DFT results

Compound & Theory & Remark & Result \\
\hline
orthorhombic BiTi$_{8}$O$_{7}$(010)/cubic FeRh(100) junction & r2SCAN+rVV10 & - & work of separation 3.07 J/m²; shortest distance across 2.24 Å; contact potential -1.24 eV \\
Fm-3m SrSe(100) on Imma Zn2SnO4(001) [spinel (100)] & r2SCAN+rVV10 & - & work of separation 1.17 J/m²; shortest distance across 2.39 Å; interface dipole -0.03 eV \\
orthorhombic BaNb$_{2}$O$_{6}$(001)/rhombohedral LaCuO$_{2}$(01-12) junction & r2SCAN+rVV10 & - & work of separation 2.17 J/m²; shortest distance across 1.99 Å; interface dipole 1.34 eV \\
C2/m HgCdO2(11-1) on P42/mnm MgF2(100) & r2SCAN+rVV10 & - & work of separation 0.52 J/m²; shortest distance across 2.07 Å; interface dipole -1.22 eV \\
V(110)/PtSi(011) (MnP structure) interface & r2SCAN+rVV10 & this method failed its lab check & work of separation 3.88 J/m²; work of adhesion (at most twice the metal's surface energy) 3.88 J/m²; contact angle 71 degrees \\
cubic YPt$_{3}$(111)/bct In(101) junction & r2SCAN+rVV10 & - & work of separation 2.60 J/m²; shortest distance across 2.72 Å; contact potential 0.42 eV \\
monoclinic La$_{2}$Si$_{2}$O$_{7}$(001)/rhombohedral RbDyO$_{2}$(10-11) junction & r2SCAN+rVV10 & - & work of separation 1.31 J/m²; shortest distance across 2.09 Å; interface dipole 2.53 eV \\
cubic InSb(100)/cubic MgSe$_{2}$(100) junction & r2SCAN+rVV10 & - & work of separation 0.65 J/m²; shortest distance across 2.80 Å; interface dipole -0.35 eV \\
trigonal HfTe$_{2}$(0001)/tetragonal Hf$_{2}$Ge(112) junction & r2SCAN+rVV10 & - & work of separation 1.17 J/m²; shortest distance across 2.85 Å; contact potential 1.25 eV \\
Rh(111)/Bi$_{2}$O$_{3}$(−101) (bismite structure) interface & r2SCAN+rVV10 & this method failed a lab check: a work of adhesion's change between two substrates & work of separation 1.13 J/m²; work of adhesion (at most twice the metal's surface energy) 1.13 J/m²; contact angle 125 degrees \\
Ru(0001)/TiO$_{2}$(110) (brookite structure) interface & r2SCAN+rVV10 & this method failed a lab check: a work of adhesion's change between two substrates & work of separation 1.46 J/m²; work of adhesion (at most twice the metal's surface energy) 1.46 J/m²; contact angle 123 degrees \\
face-centered cubic Rh(100)/orthorhombic LaRhO$_{3}$(100) junction & r2SCAN+rVV10 & this method failed a lab check: work of separation & work of separation 2.79 J/m² \\
Fd-3m YIr2(110) on Pnma GeSe(001) & r2SCAN+rVV10 & this method failed a lab check: work of separation & work of separation 2.58 J/m² \\
Pm-3m SrMg(111) on P-3m1 La2O3(0001) & r2SCAN+rVV10 & this method failed a lab check: work of separation & work of separation 0.96 J/m² \\
Au(111) on BaO(001) (rock salt structure) & r2SCAN+rVV10 & this method failed a lab check: a work of adhesion's change between two substrates & work of separation 0.80 J/m²; work of adhesion (at most twice the metal's surface energy) 0.80 J/m²; contact angle 110 degrees \\
Pm-3m SrTiO3(100) on P42/nmc ZrO2(001) & r2SCAN+rVV10 & - & work of separation 1.68 J/m²; shortest distance across 1.92 Å; interface dipole -0.75 eV \\